First-principles data

Compound	Case	Method	Remark	Result
polar orthorhombic (Pca21) HfO2 with Mg on 6.25% of the cation sites and compensating vacancies on 3.12% of the O sites	(001) film at 0% biaxial strain, one quasi-random Hf30Mg2O62 cell	r2SCAN meta-GGA	not checked against measurements	lattice constant a 5.220 Å; lattice constant b 5.035 Å; lattice constant c 5.074 Å
decomposition of adsorbed CHOH to adsorbed CH and adsorbed OH on the Ir(211) surface	-	harmonic transition-state theory on rev-vdW-DF2	this method missed its lab check on barriers	log10 of the forward rate constant in s⁻¹ (200 °C) 3.5; log10 of the forward rate constant in s⁻¹ (300 °C) 5.1; log10 of the forward rate constant in s⁻¹ (400 °C) 6.2; log10 of the backward rate constant in s⁻¹ (300 °C, per site at unit coverages) -1.0
SiH<sub>3</sub>SiHSiH<sub>3</sub>* → SiH<sub>3</sub>SiH* + SiH<sub>3</sub>* on Si-terminated C54-TiSi<sub>2</sub>(111)	-	rev-vdW-DF2	not checked against measurements	reaction energy (each species adsorbed separately) -0.14 eV
HfO<sub>2</sub> in the polar orthorhombic Pca2_1 structure with Al replacing 6.25% and Si replacing 3.12% of the cations, charge-balanced by vacancies on 1.56% of the O sites	stress-free, one quasi-random Hf29Al2SiO63 cell, uniform polarization reversal with the polar and spacer layers swapping roles	HSE06 on r²SCAN+rVV10 geometries	the band's highest image may be no saddle	calculated band gap (at the transition state) 5.46 eV
(Gd, F) co-doped anatase TiO<sub>2</sub> (1 Gd_Ti + 1 F_O in 8 f.u.)	lowest arrangement found, stress-free, space group Cm, the ideal anatase cell's axes a ≤ b	DFT (PBEsol)	not checked against measurements	lattice constant a 3.773 Å; lattice constant b 3.807 Å; lattice constant c 10.096 Å; volume per formula unit 36.25 Å³; largest deviation of a cell angle from 90° 0.9 degrees
bare W(110)	MoCl5 adsorbed on a full inhibitor layer of C6H6 (bound by C6H6 → C6H5* + ½ H2; 2.7 per nm²), less one molecule per cell,, 1.48 nm² cell, gas at 10 Pa	transition-state theory on r²SCAN+rVV10	not checked against measurements; with estimated vibrations	log10 of the equilibrium fractional coverage by the intact molecule, ignoring reactions (400 °C) 0.0
Cl-terminated m-HfO<sub>2</sub>(-111) (9.2 Cl nm⁻²)	top Hf atom (originally bonded to 4 O and 3 Cl) carrying 2 C2H5 (the surface has 2 Cl fewer), 1.31 nm² cell	r²SCAN+rVV10	includes the strain of a crowded layer	Bader charge of the Hf atom 2.37 e; total Bader charge of the ligands -0.94 e; outward displacement of the Hf atom 2.51 Å; length of the Hf atom's shortest bond to the surface 2.10 Å; number of the Hf atom's remaining bonds to the surface 4
clean Mo(110) surface versus an a-SiO<sub>2</sub> surface with 4.1 OH groups per nm²	initial uptake of Mo(CO)6 after the inhibitor C6H6 (100 Pa; a full layer wherever it stays), precursor at 10 Pa	transition-state theory on rev-vdW-DF2//r²SCAN+rVV10 (no better than guessing on published processes)	this method missed its lab check on sticking probabilities; first steps on ideal surfaces, not a film's selectivity; one patch of a glass that a learned potential made; the slab has a lower form; this approach missed its lab check on selectivity; uptake on Mo(110) is rough	log10 of the uptake rate on Mo(110) over that on SiO2 (150 °C) 0.8; log10 of the uptake rate on Mo(110) over that on SiO2 (250 °C) 0.3; log10 of the uptake rate on Mo(110) over that on SiO2 (350 °C) 0.1